Calculated properties

When FeSi4P4 (P1) is calculated with r2SCAN+rVV10, the E_form is -0.28 eV per atom.